1. tetragonal SnPd₉Ge₂ (space group P4/mmm, #123): r²SCAN heat of formation -0.40 eV/atom
2. La8Rh3Au3N (space group R-3m): r²SCAN heat of formation -0.83 eV/atom